First-principles data

- Cr2B (Fddd): WC DOS near EF (about ±0.4 eV) 0.809 states/eV per atom
- K3InBr4 (I4/mmm): r2SCAN direction-averaged hole mass mh (harmonic mean) 0.428 mₑ